DFT results

Calculations on a free-standing (100) nanofilm (thickness 0.56 nm) of PdSi (Pnma, no. 62) (slab of 8 atomic planes cleaved to leave Si 0.97 Å above the underlying Pd plane on each face, conduction along [001] at 300 K) with PBEsol on rescaled r2SCAN geometries (remark: not checked against measurements) yield a Sharvin conductance per unit width of 3.32 G₀/nm, a Sharvin conductance per unit area of 0.463 ×10¹⁵ S/m², a ballistic conductance per unit area relative to bulk of 1.00 and a conductivity normalised by its bulk value at the same constant τ of 0.462.
With r2SCAN, we obtain for a free-standing (10-10) nanofilm (thickness 3 nm) of Al3Pd2 (P-3m1, no. 164) (25 atomic layers, Al-terminated on both sides, T = 300 K, transport along [0001]) (remark: not checked against measurements) a Sharvin conductance per unit width of 12.7 G₀/nm, a Sharvin conductance per unit area of 0.329 ×10¹⁵ S/m², a ballistic conductance per unit area relative to bulk of 0.757 and a conductivity normalised by its bulk value at the same constant τ of 0.709.
Calculations on a free-standing (101) nanofilm (thickness 2.88 nm) of Al3Ti (I4/mmm, no. 139) (D0_22, 33-layer slab, both surfaces Al-terminated, cleavage plane 0.87 Å above the next Al plane, T = 300 K, transport along [1-1-1]) with r2SCAN (remark: not checked against measurements) yield a G_ball/W (ΔEF = -0.2 eV) of 19.2 G₀/nm, a G_ball/W (ΔEF = -0.1 eV) of 17.3 G₀/nm, a G_ball/W (ΔEF = +0.1 eV) of 14.0 G₀/nm and a G_ball/W (ΔEF = +0.2 eV) of 11.8 G₀/nm.
With r2SCAN, we obtain for a free-standing (110) nanofilm (thickness 2.95 nm) of Si2W (I4/mmm, no. 139) (13-atomic-layer film with current flowing along [1-1-1] at 300 K) (remark: not checked against measurements) a Sharvin conductance per unit width of 8.49 G₀/nm, a Sharvin conductance per unit area of 0.223 ×10¹⁵ S/m², a ballistic conductance per unit area relative to bulk of 1.46 and a conductivity normalised by its bulk value at the same constant τ of 0.814.
Calculations on a free-standing 1.32 nm thick (101) film of Pt2Si (I4/mmm) (12 atomic layers, both faces Pt-terminated and cut 0.82 Å above the next Si layer, 300 K, current along [010]) with PBEsol on rescaled r2SCAN geometries (remark: not checked against measurements) yield a Sharvin conductance per unit width of 6.91 G₀/nm, a Sharvin conductance per unit area of 0.408 ×10¹⁵ S/m², a ballistic conductance per unit area relative to bulk of 0.816 and a conductivity normalised by its bulk value at the same constant τ of 0.616.
With r2SCAN, we obtain for a free-standing (111) nanofilm (thickness 1.19 nm) of Ag (Fm-3m, no. 225) (5 atomic layers thick, top surface covered by an ordered hydrogen overlayer at 6.9 atoms nm⁻², T = 300 K, current ∥ [1-21]) (remark: not checked against measurements; the adsorbed layer is unstable against desorbing as molecules) a Sharvin conductance per unit width of 9.83 G₀/nm, a Sharvin conductance per unit area of 0.643 ×10¹⁵ S/m², a ballistic conductance per unit area relative to bulk of 0.740, a conductivity normalised by its bulk value at the same constant τ of 0.527 and a G_bal/G_bal,clean along the same crystal direction of 0.733.
With RPBE on rescaled r2SCAN geometries, we obtain for a free-standing (111) nanofilm (thickness 1.19 nm) of Au (Fm-3m, no. 225) (5 atomic layers thick, top surface covered by an ordered fluorine overlayer at 6.8 atoms nm⁻², T = 300 K, current ∥ [1-21]) (remark: not checked against measurements) a Sharvin conductance per unit width of 11.2 G₀/nm, a Sharvin conductance per unit area of 0.719 ×10¹⁵ S/m², a ballistic conductance per unit area relative to bulk of 0.860, a conductivity normalised by its bulk value at the same constant τ of 0.720 and a G_bal/G_bal,clean along the same crystal direction of 0.863.
With RPBE on rescaled r2SCAN geometries, we obtain for a free-standing (111) nanofilm (thickness 1.17 nm) of HfN (Fm-3m, no. 225) (9 atomic layers, Hf-terminated on both sides, T = 300 K, transport along [1-21]) (remark: not checked against measurements; functionals differ widely on its moments) a Sharvin conductance per unit width of 10.1 G₀/nm, a Sharvin conductance per unit area of 0.661 ×10¹⁵ S/m², a ballistic conductance per unit area relative to bulk of 0.583, a conductivity normalised by its bulk value at the same constant τ of 0.220 and a majority-spin ballistic conductance fraction G_maj/(G_maj + G_min) of 44 %.
Calculations on a free-standing (10-10) nanofilm (thickness 1.7 nm) of Co (P6_3/mmc, no. 194) (thickness 16 atomic layers, two Co-terminated surfaces, each cut 0.71 Å above the underlying layer, T = 300 K, I ∥ [0001]) with r2SCAN on rescaled PBEsol geometries (remark: not checked against measurements) yield a G_ball/W (ΔEF = -0.2 eV) of 23.0 G₀/nm, a G_ball/W (ΔEF = -0.1 eV) of 22.9 G₀/nm, a G_ball/W (ΔEF = +0.1 eV) of 24.6 G₀/nm and a G_ball/W (ΔEF = +0.2 eV) of 24.9 G₀/nm.
With r2SCAN on rescaled PBEsol geometries, we obtain for a free-standing (111) nanofilm (thickness 2.2 nm) of Ni (Fm-3m, no. 225) (11-atomic-layer film with current flowing along [1-21] at 300 K) (remark: not checked against measurements) a Sharvin conductance per unit width of 40.8 G₀/nm, a Sharvin conductance per unit area of 1.43 ×10¹⁵ S/m², a ballistic conductance per unit area relative to bulk of 0.853, a conductivity normalised by its bulk value at the same constant τ of 0.894 and a majority-spin ballistic conductance fraction G_maj/(G_maj + G_min) of 36 %.
With PBEsol on rescaled r2SCAN geometries, we obtain for a free-standing (100) nanofilm (thickness 0.2 nm) of AlNb3 (Pm-3n, no. 223) (1-layer slab, Al/Nb termination on both surfaces, 300 K, transport along the lower-conductance in-plane ⟨100⟩ direction) (remark: not checked against measurements; functionals differ widely on its moments) a G_ball/W (ΔEF = -0.2 eV) of 2.63 G₀/nm, a G_ball/W (ΔEF = -0.1 eV) of 1.86 G₀/nm, a G_ball/W (ΔEF = +0.1 eV) of 2.02 G₀/nm and a G_ball/W (ΔEF = +0.2 eV) of 3.12 G₀/nm.
With PBEsol on rescaled r2SCAN geometries, we obtain for a free-standing (010) nanofilm (thickness 0.4 nm) of Ru2Si (Pnma, no. 62) (2-atomic-layer film with current flowing along [100] at 300 K) (remark: not checked against measurements; very sensitive to the Fermi level) a Sharvin conductance per unit width of 2.55 G₀/nm, a Sharvin conductance per unit area of 0.496 ×10¹⁵ S/m², a ballistic conductance per unit area relative to bulk of 0.963 and a conductivity normalised by its bulk value at the same constant τ of 0.984.
Calculations on a free-standing (100) nanofilm (thickness 1.83 nm) of PTa (I4_1md, no. 109) (11-atomic-layer film with current flowing along [010] at 300 K) with PBEsol + non-self-consistent spin-orbit coupling on rescaled r2SCAN geometries (remark: not checked against measurements; functionals differ widely on its moments) yield a Sharvin conductance per unit width of 3.95 G₀/nm, a Sharvin conductance per unit area of 0.168 ×10¹⁵ S/m², a ballistic conductance per unit area relative to bulk of 4.71 and a conductivity normalised by its bulk value at the same constant τ of 2.60.
Calculations on a free-standing 1.2 nm thick (10-10) film of Al3Ir (P63/mmc) (10 atomic layers, both faces Al-terminated, 300 K, current along [1-210]) with RPBE on rescaled r2SCAN geometries (remark: not checked against measurements; partly reconstructed from the ideal cut) yield a Sharvin conductance per unit width of 5.38 G₀/nm, a Sharvin conductance per unit area of 0.343 ×10¹⁵ S/m², a ballistic conductance per unit area relative to bulk of 1.32 and a conductivity normalised by its bulk value at the same constant τ of 1.14.
With r2SCAN, we obtain for a free-standing 0.95 nm thick (110) film of ScAl (Pm-3m) (4 atomic layers, 300 K, current along [1-10]) (remark: not checked against measurements) a Sharvin conductance per unit width of 4.86 G₀/nm, a Sharvin conductance per unit area of 0.394 ×10¹⁵ S/m², a ballistic conductance per unit area relative to bulk of 1.02 and a conductivity normalised by its bulk value at the same constant τ of 0.668.
With r2SCAN, we obtain for a free-standing (100) nanofilm (thickness 1.79 nm) of CTa (Fm-3m, no. 225) (8-atomic-layer film with current flowing along [011] at 300 K) (remark: not checked against measurements) a G_ball/W (ΔEF = -0.2 eV) of 22.0 G₀/nm, a G_ball/W (ΔEF = -0.1 eV) of 22.9 G₀/nm, a G_ball/W (ΔEF = +0.1 eV) of 25.2 G₀/nm and a G_ball/W (ΔEF = +0.2 eV) of 26.1 G₀/nm.
With r2SCAN, we obtain for a free-standing (100) nanofilm (thickness 0.67 nm) of NbP (I4_1md, no. 109) (4 atomic layers thick, top surface covered by an ordered hydrogen overlayer at 2.6 atoms nm⁻², T = 300 K, current ∥ [001]) (remark: not checked against measurements) a Sharvin conductance per unit width of 2.57 G₀/nm, a Sharvin conductance per unit area of 0.297 ×10¹⁵ S/m², a ballistic conductance per unit area relative to bulk of 11.8, a conductivity normalised by its bulk value at the same constant τ of 11.9 and a G_bal/G_bal,clean along the same crystal direction of 1.08.
With RPBE on rescaled r2SCAN geometries, we obtain for a free-standing (001) nanofilm (thickness 2.98 nm) of Si2Ti (Fddd, no. 70) (axes chosen so that a < b < c, 14-atomic-layer slab, ordered nitrogen overlayer on the upper surface, coverage 5.1 atoms nm⁻², 300 K, current in the [100] direction) (remark: not checked against measurements; functionals differ widely on its moments) a Sharvin conductance per unit width of 20.8 G₀/nm, a Sharvin conductance per unit area of 0.534 ×10¹⁵ S/m², a ballistic conductance per unit area relative to bulk of 0.807, a conductivity normalised by its bulk value at the same constant τ of 0.612 and a G_bal/G_bal,clean along the same crystal direction of 0.978.
Calculations on a free-standing (111) nanofilm (thickness 0.76 nm) of CoSi (P2_13, no. 198) (F-covered top face (3 atoms per nm², ordered), Co termination cut 0.71 Å above the next Si layer, opposite face unlike it, 12 atomic planes, current along [10-1] at 300 K) with RPBE on rescaled r2SCAN geometries (remark: not checked against measurements; functionals differ widely on its moments) yield a G_ball/W (ΔEF = -0.2 eV) of 1.65 G₀/nm, a G_ball/W (ΔEF = -0.1 eV) of 1.77 G₀/nm, a G_ball/W (ΔEF = +0.1 eV) of 3.38 G₀/nm and a G_ball/W (ΔEF = +0.2 eV) of 2.50 G₀/nm.
Calculations on a free-standing (0001) nanofilm (thickness 2.99 nm) of Ru (P6_3/mmc, no. 194) (14 atomic layers thick, top surface covered by an ordered fluorine overlayer at 7.9 atoms nm⁻², T = 300 K, current ∥ [11-20]) with RPBE on rescaled r2SCAN geometries (remark: not checked against measurements) yield a G_ball/W (ΔEF = -0.2 eV) of 48.8 G₀/nm, a G_ball/W (ΔEF = -0.1 eV) of 49.6 G₀/nm, a G_ball/W (ΔEF = +0.1 eV) of 51.5 G₀/nm and a G_ball/W (ΔEF = +0.2 eV) of 51.9 G₀/nm.
Calculations on a free-standing (112) nanofilm (thickness 1.13 nm) of AsNb (I4_1md, no. 109) (10 atomic planes, asymmetric terminations, Nb-terminated upper surface with an ordered array of 3.2 O adatoms per nm², 300 K, current parallel to [1-10]) with PBEsol on rescaled r2SCAN geometries (remark: not checked against measurements; functionals differ widely on its moments) yield a G_ball/W (ΔEF = -0.2 eV) of 1.15 G₀/nm, a G_ball/W (ΔEF = -0.1 eV) of 1.46 G₀/nm, a G_ball/W (ΔEF = +0.1 eV) of 2.05 G₀/nm and a G_ball/W (ΔEF = +0.2 eV) of 2.93 G₀/nm.
Calculations on a free-standing 1.28 nm thick (100) film of NiSi (Pnma) (20 atomic layers, both faces Si-terminated and cut 0.87 Å above the next Ni layer, with 5.4 F atoms/nm² adsorbed in an ordered layer on the top face, 300 K, current along [001]) with PBEsol on rescaled r2SCAN geometries (remark: not checked against measurements) yield a G_ball/W (ΔEF = -0.2 eV) of 4.82 G₀/nm, a G_ball/W (ΔEF = -0.1 eV) of 4.97 G₀/nm, a G_ball/W (ΔEF = +0.1 eV) of 5.87 G₀/nm and a G_ball/W (ΔEF = +0.2 eV) of 6.74 G₀/nm.
Calculations on a free-standing (10-11) nanofilm (thickness 2.9 nm) of Ti (P6_3/mmc, no. 194) (thickness 26 atomic layers, two Ti-terminated surfaces, each cut 0.37 Å above the underlying layer, T = 300 K, I ∥ [1-210]) with RPBE on rescaled r2SCAN geometries (remark: not checked against measurements; functionals differ widely on its moments) yield a Sharvin conductance per unit width of 20.7 G₀/nm, a Sharvin conductance per unit area of 0.548 ×10¹⁵ S/m², a ballistic conductance per unit area relative to bulk of 0.884, a conductivity normalised by its bulk value at the same constant τ of 0.745 and a majority-spin ballistic conductance fraction G_maj/(G_maj + G_min) of 49 %.
With RPBE on rescaled PBEsol geometries, we obtain for a free-standing (111) nanofilm (thickness 0.68 nm) of Pt (Fm-3m, no. 225) (3 atomic layers thick, top surface covered by an ordered oxygen overlayer at 7.5 atoms nm⁻², T = 300 K, current ∥ [1-21]) (remark: not checked against measurements) a Sharvin conductance per unit width of 8.64 G₀/nm, a Sharvin conductance per unit area of 0.969 ×10¹⁵ S/m², a ballistic conductance per unit area relative to bulk of 0.475, a conductivity normalised by its bulk value at the same constant τ of 0.330 and a G_bal/G_bal,clean along the same crystal direction of 0.565.
Calculations on a free-standing (0001) nanofilm (thickness 0.65 nm) of Os (P6_3/mmc, no. 194) (3 atomic layers thick, top surface covered by an ordered hydrogen overlayer at 7.7 atoms nm⁻², T = 300 K, current ∥ [1-100]) with PBEsol + non-self-consistent spin-orbit coupling on rescaled r2SCAN geometries (remark: not checked against measurements) yield a G_ball/W (ΔEF = -0.2 eV) of 10.3 G₀/nm, a G_ball/W (ΔEF = -0.1 eV) of 10.5 G₀/nm, a G_ball/W (ΔEF = +0.1 eV) of 11.0 G₀/nm and a G_ball/W (ΔEF = +0.2 eV) of 11.1 G₀/nm.
With PBEsol on rescaled r2SCAN geometries, we obtain for a free-standing (0001) nanofilm (thickness 0.5 nm) of Al3Cu2 (P-3m1, no. 164) (slab of 5 atomic planes cleaved to leave Al 0.95 Å above the underlying Cu plane on each face, conduction along [11-20] at 300 K) (remark: not checked against measurements) a G_ball/W (ΔEF = -0.2 eV) of 7.41 G₀/nm, a G_ball/W (ΔEF = -0.1 eV) of 7.41 G₀/nm, a G_ball/W (ΔEF = +0.1 eV) of 6.42 G₀/nm and a G_ball/W (ΔEF = +0.2 eV) of 5.75 G₀/nm.
Calculations on a free-standing (001) nanofilm (thickness 0.59 nm) of AsTa (I4_1md, no. 109) (non-symmetric slab, 4 layers of atoms, tantalum-terminated upper face decorated with ordered nitrogen adatoms (8.4 nm⁻²), at 300 K, current parallel to the more resistive <100> axis in the film plane) with PBEsol on rescaled r2SCAN geometries (remark: not checked against measurements) yield a G_ball/W (ΔEF = -0.2 eV) of 4.69 G₀/nm, a G_ball/W (ΔEF = -0.1 eV) of 5.89 G₀/nm, a G_ball/W (ΔEF = +0.1 eV) of 3.69 G₀/nm and a G_ball/W (ΔEF = +0.2 eV) of 2.91 G₀/nm.
With PBEsol + non-self-consistent spin-orbit coupling on rescaled r2SCAN geometries, we obtain for a free-standing (10-10) nanofilm (thickness 0.44 nm) of Al3Pt2 (P-3m1, no. 164) (4 atomic layers, Al-terminated on both sides, T = 300 K, transport along [1-210]) (remark: not checked against measurements; very sensitive to the Fermi level) a Sharvin conductance per unit width of 2.19 G₀/nm, a Sharvin conductance per unit area of 0.389 ×10¹⁵ S/m², a ballistic conductance per unit area relative to bulk of 0.813 and a conductivity normalised by its bulk value at the same constant τ of 0.496.
With PBEsol on rescaled r2SCAN geometries, we obtain for a free-standing (11-20) nanofilm (thickness 0.65 nm) of MoP (P-6m2, no. 187) (4 atomic layers thick, top surface covered by an ordered hydrogen overlayer at 5.6 atoms nm⁻², T = 300 K, current ∥ [0001]) (remark: not checked against measurements; functionals differ widely on its moments) a G_ball/W (ΔEF = -0.2 eV) of 5.61 G₀/nm, a G_ball/W (ΔEF = -0.1 eV) of 5.97 G₀/nm, a G_ball/W (ΔEF = +0.1 eV) of 4.65 G₀/nm and a G_ball/W (ΔEF = +0.2 eV) of 5.79 G₀/nm.
With r2SCAN, we obtain for a free-standing (111) nanofilm (thickness 3.12 nm) of Al2Au (Fm-3m, no. 225) (slab of 27 atomic planes cleaved to leave Al 0.87 Å above the underlying Au plane on each face, conduction along [10-1] at 300 K) (remark: not checked against measurements) a Sharvin conductance per unit width of 25.0 G₀/nm, a Sharvin conductance per unit area of 0.622 ×10¹⁵ S/m², a ballistic conductance per unit area relative to bulk of 0.873 and a conductivity normalised by its bulk value at the same constant τ of 0.642.
With r2SCAN, we obtain for a free-standing (111) nanofilm (thickness 1.16 nm) of AlTi (P4/mmm, no. 123) (hkl and uvw in the 4-atom cell basis, number of atomic layers = 5, temperature 300 K, transport direction [1-10]) (remark: not checked against measurements; magnetic here, unlike the bulk, perhaps spuriously) a G_ball/W (ΔEF = -0.2 eV) of 7.85 G₀/nm, a G_ball/W (ΔEF = -0.1 eV) of 7.40 G₀/nm, a G_ball/W (ΔEF = +0.1 eV) of 6.07 G₀/nm and a G_ball/W (ΔEF = +0.2 eV) of 6.36 G₀/nm.
With PBEsol on rescaled r2SCAN geometries, we obtain for a free-standing 1.34 nm thick (001) film of Cu3Al (Pmmn) (with the a axis shorter than b, 12 atomic layers, both faces Al/Cu-terminated and cut 0.77 Å above the next Cu layer, 300 K, current along [010]) (remark: not checked against measurements) a Sharvin conductance per unit width of 13.4 G₀/nm, a Sharvin conductance per unit area of 0.774 ×10¹⁵ S/m², a ballistic conductance per unit area relative to bulk of 0.806 and a conductivity normalised by its bulk value at the same constant τ of 0.719.